First-principles data

DFT (r2SCAN) gives ThTlInF₆ in P6̄, #174 (+3% biaxial strain in the (0001) plane) an out-of-plane strain normal to (0001) of -1.415 %. LC-ωPBE gives ZnAlSbTe in R3m (+1% uniaxial strain along [1-100]) a calculated energy gap of 6.31 eV. r²SCAN+SOC predicts that MgHg₂ZnTe₄ in P3m1, #156 (remark: doubtful: the gap is so narrow that the bands may be inverted) has a hole conductivity effective mass (directional harmonic mean) of 0.070 m_e. DFT (r2SCAN) predicts that Ca2AgO6I in R3 (+3% uniaxial strain along [1-100]) (remark: without LO-TO splitting) has a maximum zone-center phonon frequency (no LO-TO splitting) of 666 cm⁻¹. DFT (r2SCAN) predicts that pyrite-type SiN₂ (-2% uniaxial strain along [111]) (remark: without LO-TO splitting) has a maximum zone-center phonon frequency (no LO-TO splitting) of 1056 cm⁻¹. hybrid DFT (HSE06) predicts that Ba₄Zr₃PbO₁₂ in Im3̄m, #229 has a lattice constant a of 8.416 Å, a mass density of 6.809 g/cc, an average distance from each atom to its closest neighbor of 2.264 Å, a distance from barium to the closest atom in its first coordination shell of 2.976 Å and a largest Ba–ligand distance in the first coordination shell of 2.976 Å. PET-MAD-S 1.6 (machine-learned potential) predicts that YRuRhAs₂ in I4̄m2, #119 has an enthalpy of formation of -0.86 eV atom⁻¹. SevenNet-l3i5 (machine-learned potential) predicts that V₃Cr in P4/mmm, #123 has an enthalpy of formation of -0.09 eV atom⁻¹.